Computed values

Formula	Case	Functional	Remark	ΔE_seg, most stable site, referenced to the like site in bulk TiSi2 (negative for binding) [eV]
Ru on the Si sublattice at the (113) twin in C54 TiSi2	1.4 solute atoms per nm², with a the shortest axis and c the longest	PBEsol	not checked against measurements	-2.25